First-principles data

According to transition-state theory on r2SCAN+rVV10 (no better than guessing on published processes), the initial uptake of bis(ethylcyclopentadienyl)ruthenium after the inhibitor 3-hexyne (100 Pa; a full layer wherever it stays) on bare Ru(0001) versus methylated amorphous SiO2 (a model of SiOCH), with 2.8 Si-CH3 and 1.4 OH per nm² (precursor at 10 Pa) (remark: this method missed its lab check on sticking probabilities; first steps on ideal surfaces, not a film's selectivity; one patch of a glass that a learned potential made; the slab may have a lower form; this approach missed its lab check on selectivity; uptake on Ru(0001) is rough; uptake on SiOCH may be too high) has an orders of magnitude by which uptake on Ru(0001) is faster than on SiOCH at 250 °C of 4.1 and an orders of magnitude by which uptake on Ru(0001) is faster than on SiOCH at 350 °C of 2.6.